Computed values

compound, symmetry, case, functional, remark, result
NaYMgWO6, #4, electron carriers, HSE06 + SOC, "The electrons are so heavy that they may hop rather than move in bands, which the calculation assumes", thermopower at 900 K for a doping level of 1e+18 cm⁻³ -826 μV K⁻¹; thermopower at 900 K for a doping level of 1e+19 cm⁻³ -628 μV K⁻¹; thermopower at 900 K for a doping level of 1e+20 cm⁻³ -430 μV K⁻¹; thermopower at 900 K for a doping level of 1e+21 cm⁻³ -233 μV K⁻¹
lithium silver gallium telluride LiAgGa2Te4, #82, -, r2SCAN+rVV10, -, phonon free energy at 50 K 25 meV per atom; phonon free energy at 100 K 18 meV per atom; phonon free energy at 200 K -8 meV per atom; phonon free energy at 298 K -45 meV per atom; phonon free energy at 600 K -202 meV per atom; phonon free energy at 1000 K -470 meV per atom
ordered Mg0.875Cd0.0625Zn0.0625O, #123, -, r2SCAN, -, per cent change in a-axis length for a unit-cell volume change of 1 per cent 0.33; Δc/c_0 in percent at a ΔV/V_0 of 1% 0.34
ZnAlPS, #160, -, r2SCAN, -, electron-phonon contribution to the band gap temperature coefficient at 300 K (fixed lattice) -0.48 meV/K; explicit (electron-phonon) part of the zero-point shift of E_g -124 meV; explicit electron-phonon contribution to the E_g shift at 300 K (zero-point plus thermal) -216 meV